Computed values

| Crystal | Symmetry | Case | Functional | E_f [eV per atom] |
|---|---|---|---|---|
| hexagonal ScPtBe | P6_3/mmc, no. 194 | - | DFT-r2SCAN | -0.89 |
| trigonal K2Cr2HAsO10 | P3_1, no. 144 | - | r²SCAN+rVV10 | -1.78 |
| hexagonal RbSrBi | P-62m, no. 189 | - | r²SCAN+rVV10 | -0.79 |
| rhombohedral MgSn2(BO3)2 | R-3, no. 148 | - | r²SCAN+rVV10 | -2.31 |
| orthorhombic YAuAl | Pnma, no. 62 | - | DFT-r2SCAN | -0.89 |
| cubic Cs2HgMnCl6 | Fm-3m, no. 225 | - | r²SCAN+U | -1.68 |
| rhombohedral AgCSO3F3 (silver(I) triflate) | R-3, no. 148 | - | r²SCAN+D4 | -1.34 |
| monoclinic Fe2Ge2Se7 | C2, no. 5 | - | DFT-r2SCAN | -0.28 |
| orthorhombic Nb2Re4BeC | Amm2, no. 38 | spin-unpolarized | DFT-r2SCAN | -0.13 |
| irarsite (IrAsS) | P2_13, no. 198 | - | vdW-DF3-opt2 | -0.62 |
| tetragonal NiCr2S4 | I4_1md, no. 109 | - | DFT-r2SCAN | -0.90 |
| tetragonal Ba4PrBiSe4 | I4/mmm, no. 139 | - | DFT-PBE | -1.83 |
| cubic GdCu4Ag | F-43m, no. 216 | - | DFT-r2SCAN | -0.20 |
| Ni10Cu3Al7 | R-3m | - | DFT-PBE | -0.49 |
| RbLuSe2 | R-3m | - | HSEsol | -1.91 |
| hexagonal Zr2MnFe3 | P6_3/mmc, no. 194 | - | DFT-r2SCAN | -0.17 |
| tetragonal Ac3CmSb4 | I4/mmm, no. 139 | - | DFT-r2SCAN | -1.41 |
| α-lithium metagallate | - | - | DFT-PBE | -1.95 |
| tetragonal MnTcO4 | I4_1md, no. 109 | - | r²SCAN+U | -1.82 |
| Li3Pd | Fm-3m | - | DFT-PBE | -0.31 |
| tetragonal AcFeSi | P4/nmm, no. 129 | - | r²SCAN+rVV10 | -0.38 |
| monoclinic MgP4 (magnesium tetraphosphide) | C2/c, no. 15 | - | DFT-r2SCAN | -0.40 |
| hexagonal Mn3Pt | P6_3/mmc, no. 194 | - | DFT-r2SCAN | -0.46 |
| hexagonal LiB (lithium monoboride) | P6_3/mmc, no. 194 | - | DFT-PBE | -0.16 |
| monoclinic AgBiTe2 (silver bismuth ditelluride) | P2/m, no. 10 | - | r²SCAN+rVV10 | -0.15 |
| CsAuCl3 | P-1 | - | r²SCAN+rVV10 | -1.26 |
| cubic Ti3HgH3 | Pm-3n, no. 223 | - | DFT-PBEsol | -0.45 |
| monoclinic SrFe2S3 | Pm, no. 6 | - | DFT-r2SCAN | -1.15 |
| La2MnI | P-6m2 | - | DFT-PBE | -0.21 |
| tetragonal Rb2CuCoCl6 | I4/mmm, no. 139 | - | r²SCAN+rVV10 | -1.51 |
| monoclinic Mn2O3(OH) | C2/m, no. 12 | - | r²SCAN+U | -1.72 |
| rhombohedral LaYS2 | R-3m, no. 166 | - | DFT-PBE | -2.11 |